Simulation summary

Crystal & System & Theory & Remark & C_Q (e²qQ/h) of ¹⁷O [MHz] \\
\hline
low-density amorphous InGaZnO$_4$ (5.24 g/cm³) & O atom (bonded to 1 Ga and 3 Zn; 4.00 Å from the defect) at interstitial H (charge -1; as H on metal; nearest metals Ga at 1.6 Å, Ga at 1.8 Å, Ga at 2.6 Å, Zn at 2.7 Å and Zn at 3.4 Å) & LAK on r2SCAN geometries & such values missed their lab check; a learned potential made the glass; usually not the lowest form at this charge & 2.28 \\